DFT results

wurtzite AlN [P63mc], W substitutional on Al, charge +1, spin 1, about C3v symmetry, nucleus: Al with 4 N at 1.86 to 1.92 Å, 2.96 Å from the atom with the most spin, mean of 3 alike | HSE (remark: the isotropic part lacks core polarization) | isotropic ²⁷Al hyperfine coupling a: 17.7 MHz | axial ²⁷Al hyperfine coupling b (A∥ = a + 2b): 0.86 MHz
interstitial hydrogen near the interface between amorphous Al2O3 and the underlying amorphous SiO2, host a-Al2O3, depth from interface 1: 1.5 Å, bonded neighbors: 1 O at q = +1, 2 Al at q = -1 | r²SCAN (remark: one site in one model; one charge is only metastable; the H stays a proton, with its electrons on the stack's own atoms; its depth differs with its charge; the same calculation in HSE06 missed its lab check) | transition level above valence band of amorphous Al2O3 (+1/0): 4.43 eV
the reactant complex of the gas-phase reaction MoH2Cp2 + Si(OOH)(OSiH3)3 → MoH(OOSi(OSiH3)3)Cp2 + H2, singlet; second reactant: a molecular model of a hydroperoxide; surface modeled: silica | PBE0-D3(BJ)//ωB97X-D3(BJ) (remark: not checked against measurements) | enthalpy at 298 K relative to the separated reactants: -56.6 kJ/mol
rutile-structured GeO2 (110) surface without adsorbates, etch step *GeBr2 + HBr(g) → *GeBr2-Br + H (on 1 O) (HBr splitting its H-Br bond; once the site has reacted with 2 HBr), simulation box with 1.07 nm² in-plane area | rev-vdW-DF2//r2SCAN+rVV10 (remark: not checked against measurements; sensitive to the slab's thickness) | activation barrier (from the adsorbed state): 0.94 eV | transition-state energy (relative to the separated reactants): 0.45 eV | overall barrier (largest rise from any state to a later one): 0.94 eV
Ga3AlP4 [P-43m], interstitial Fe atom, atomically ordered alloy, each species in equilibrium with its pure elemental phase | rev-vdW-DF2 with HSE06 band edges (remark: a lower state may be missing; not checked against measurements) | formation energy with Fermi level in mid gap: 2.51 eV | most stable charge with Fermi level in mid gap: 1 e
unmodified tantalum (110), ordered monolayer of the carboxylic acid C12H24O3 (R-COOH → RCOO* + ½ H2, R = 11-hydroxyundecyl), Γ = 5.21 molecules nm⁻², 2/cell | rev-vdW-DF2 (remark: a carboxylate has bent over, and binds through its carbon too) | number of gauche bonds in the tails: 0 per cell | mean number of bonds to the surface: 8 per molecule | mean bond length from the molecule's O to the surface's Ta: 2.25 Å | mean bond length from the molecule's C to the surface's Ta: 2.53 Å
the reaction NiCp(NO)* → Ni(cyclo[CCHCHCHCH])(NO)* + H* on Si-terminated NiSi2(111) precovered with 7.8 H per nm², 1.15 nm² cell | rev-vdW-DF2 (remark: this method missed its lab check on clean surfaces' barriers; the surface itself rearranges; the layer rearranges into a higher form than its reference, and a lower one may exist) | energy of the transition state relative to the gas-phase reactant: 0.96 eV
amorphous indium gallium zinc oxide with an atomic ratio of In:Ga:Zn = 2:3:1, Ga atom (bonded to 4 O; 1.68 Å from the defect) at an O vacancy (charge +2; the missing O was bonded to 2 Ga and 1 Zn; nearest metals Ga at 1.7 Å, Ga at 2.3 Å, Zn at 2.5 Å, Ga at 3.4 Å and Zn at 3.7 Å) | r²SCAN (remark: not checked against measurements; a learned potential made the glass; includes a lasting rearrangement of the glass; without the cell's charged background, about 0.2 eV higher per unit of positive charge; with the core hole its sign may differ) | initial-state Ga 1s binding-energy shift (relative to its element's mean in the defect-free film): 0.03 eV | initial-state Ga 1s binding-energy shift (relative to the same atom without the defect): -0.01 eV
amorphous indium gallium zinc oxide with an atomic ratio of In:Ga:Zn = 1:1:2, Zn atom (bonded to 4 O; 2.09 Å from the defect) at an O vacancy (charge 0; the missing O was bonded to 1 Ga and 2 Zn; nearest metals Zn at 1.6 Å, Ga at 1.6 Å, Zn at 2.1 Å, Zn at 3.3 Å and Ga at 3.3 Å) | HSE06 on r2SCAN geometries (remark: such values missed their lab check; a learned potential made the glass; includes a lasting rearrangement of the glass) | quadrupole coupling C_Q of ⁶⁷Zn: 26.1 MHz
bare Au(111), ordered monolayer of the alkyne C6H10 (R-C≡CH → RCC* + ½ H2, R = butyl), 3.92 molecules per nm², 2 per cell | rev-vdW-DF2 (remark: this kind of calculation missed its lab check; such tilts were far too large; without the herringbone reconstruction) | mean tilt of the tails from the surface normal: 64 degrees
pristine Cu(111) after an uptake of 6.1 H atoms nm⁻², recoil ejection of CuH from the surface, outward-normal kick to the whole CuH group incl. shared ligands, 9 Cu-Cu, 1 Cu-H and 2 H-Cu bonds to the surface, Cu 0.94 Å below the highest atom, 0.66 nm² cell, 0 K, single trajectory at 5.365 eV recoil | r2SCAN molecular dynamics | gain in potential energy (at 13.99 fs): 0.30 eV | gain in potential energy (at 27.11 fs): 0.81 eV | gain in potential energy (at 40.22 fs): 1.48 eV | gain in potential energy (at 55.62 fs): 2.39 eV | gain in potential energy (at 75.42 fs): 3.46 eV | gain in potential energy (at 99.62 fs): 4.37 eV
O-vacancy defect in a-In-W-Zn-O of metal composition In:W:Zn = 3:1:2 (atomic), 3-site average, 3 In + 1 Zn around O | HSE (remark: a learned potential made the glass; not checked against measurements; the RPA puts such levels lower in energy; single trapped electrons weren't searched, and may be lower in hybrids; at some sites another trap is over 1 eV lower) | transition level below conduction band (+2/0, with both charges kept at one site): 0.28 eV